crystal & symmetry & system & method & result \\
\hline
orthorhombic Cu5Ni6Ir & #71 & - & optPBE-vdW & D(E) averaged from about 0.4 eV below to about 0.4 eV above EF 1.200 states/eV per atom; spin polarization P close to the Fermi level -10.23 %; maximum local spin moment 0.169 Bohr magnetons \\
orthorhombic CoTi3 & #63 & Pd atom occupying a Co lattice site, substituted fraction x = 1/6 & r2SCAN+rVV10 & D(E) averaged from about 0.4 eV below to about 0.4 eV above EF 1.173 states/eV per atom \\